Simulation summary

HSE06 on r²SCAN geometries predicts that an O atom (neighbours Zn at 1.99 Å (which has 4 O), In at 2.13 Å (5 O), In at 2.14 Å (5 O), In at 2.15 Å (5 O); 2.81 Å from the defect) at an O vacancy (charge +2; the missing O was bonded to 3 In and 1 Zn; nearest metals In at 2.0 Å, Zn at 2.2 Å, In at 2.4 Å, In at 2.5 Å and In at 3.5 Å) in amorphous In-Zn-O with In:Zn = 1:1 (remark: such values missed their lab check; a learned potential made the glass) has a C_Q(¹⁷O) of 1.55 MHz and an electric field gradient asymmetry parameter of 0.62. PBE0-D3(BJ)/SMD//B3LYP-D4 with no outer waters gives [Zr(OH)2(H2O)6]²⁺ + C10H16N2O8 = [Zr(C10H14N2O8)(H2O)2]²⁺ + 6 H2O (aqueous) (ligand, in any protonation state: ethylenediaminetetraacetate) (remark: not checked against measurements, and ωB97M-V/SMD's mean absolute error on binding constants is 9.3 log units) a log10 equilibrium constant (25 °C) of 22.7. r²SCAN+rVV10 gives one Ar atom in amorphous phase of Hf2Si2O5N2 (static, min.-energy site, 1 cell, d(center–nearest atom) = 2.55 Å in pristine glass, min. contact d(Ar···O) = 2.77 Å) (remark: a learned potential made the glass) a QTAIM charge of Ar of -0.02 e, a maximum displacement d_max of any glass atom of 0.26 angstrom and a distortion energy of the glass matrix of 0.23 eV. DFT-r2SCAN gives heavily beryllium-doped SiGe (F-43m, 1.5×10²¹ dopant atoms/cm³ on 6.25% of the silicon sites) (ordered alloy, neutral dopants in a periodic supercell, undoped r2SCAN lattice parameters, without SOC) (remark: the same calculation in HSE06 missed its lab check) a computed energy gap change of the dopant-free host with an equal number of holes in a homogeneous neutralizing background of 0.064 eV, an optical mass m_opt with the acceptors replaced by host atoms and jellium at the same hole count of 0.394 m0 and an unscreened plasma energy of the undoped host at the same hole concentration with a jellium background of 3.20 eV.